Computed values

Zn4SeS3 (P-43m), C on Se's site, an ordered alloy by HSE06 -> minimum C–S interatomic distance in charge state +4 1.67 Å, C dopant offset from the lattice site at q = +4 2.40 Å, minimum C–S interatomic distance in charge state +3 1.77 Å, C dopant offset from the lattice site at q = +3 2.32 Å, minimum C–S interatomic distance in charge state +2 1.70 Å, C dopant offset from the lattice site at q = +2 1.23 Å